intermetallic Zn2In3Ga9 (No. 71)
functional: r2SCAN
ε_1 at 633 nm: -49
imaginary relative permittivity (2nk) at 633 nm: 31

intermetallic Ta6Ru5Pd (No. 71)
functional: r2SCAN
ε_1 at 633 nm: 5.9
imaginary relative permittivity (2nk) at 633 nm: 27

KNa2 (P63/mmc)
functional: r2SCAN
ε_1 at 633 nm: -6.3
imaginary relative permittivity (2nk) at 633 nm: 0.82

intermetallic La2MgPt4Zn3 (No. 115)
functional: r2SCAN
ε_1 at 633 nm: -5.7
imaginary relative permittivity (2nk) at 633 nm: 14

intermetallic Mg4Pd5Au (No. 123)
functional: r2SCAN
ε_1 at 633 nm: -9.7
imaginary relative permittivity (2nk) at 633 nm: 13

K3Mg20In14 (Pm-3m)
functional: r2SCAN
ε_1 at 633 nm: -4.6
imaginary relative permittivity (2nk) at 633 nm: 43

titanium gold antimonide Ti5AuSb3 (No. 193)
functional: r2SCAN
ε_1 at 633 nm: -0.24
imaginary relative permittivity (2nk) at 633 nm: 15

magnesium gold germanide Mg2AuGe (No. 123)
functional: r2SCAN
ε_1 at 633 nm: -23
imaginary relative permittivity (2nk) at 633 nm: 9.3

intermetallic Ta4Nb (No. 87)
functional: r2SCAN
ε_1 at 633 nm: -4.1
imaginary relative permittivity (2nk) at 633 nm: 7.7

CeMgPd5P2 (P4/mmm)
functional: r2SCAN
ε_1 at 633 nm: -9.8
imaginary relative permittivity (2nk) at 633 nm: 23

copper antimonide Cu3Sb2 (No. 72)
functional: r2SCAN
ε_1 at 633 nm: -10
imaginary relative permittivity (2nk) at 633 nm: 15

intermetallic HfNiRhCu (No. 47)
functional: r2SCAN
ε_1 at 633 nm: 16
imaginary relative permittivity (2nk) at 633 nm: 45

intermetallic Ba2Mg6Au3 (No. 189)
functional: r2SCAN
ε_1 at 633 nm: -14
imaginary relative permittivity (2nk) at 633 nm: 9.2

AlCSiY2 (No. 11)
functional: r2SCAN
ε_1 at 633 nm: 6.4
imaginary relative permittivity (2nk) at 633 nm: 16

WIrP (Pnma)
functional: r2SCAN
ε_1 at 633 nm: 18
imaginary relative permittivity (2nk) at 633 nm: 28

intermetallic MgIr5Zn6 (No. 71)
functional: r2SCAN
ε_1 at 633 nm: -5.0
imaginary relative permittivity (2nk) at 633 nm: 23